Calculated properties

Q: What does r²SCAN+rVV10 give for the (102) surface of tetragonal AgCuZnSiTe₄ in I4̄ (remark: a learned potential puts a cut that couldn't be used 0.06 J/m² lower)?
A: The ionisation energy I at the semilocal level is 4.95 eV and the electron affinity at the semilocal level is 3.71 eV.

Q: What does DFT (r2SCAN) give for the (100) surface of calcio-olivine (dicalcium silicate)?
A: The electron affinity at the semilocal level is -0.03 eV and the ionisation energy I at the semilocal level is 4.77 eV.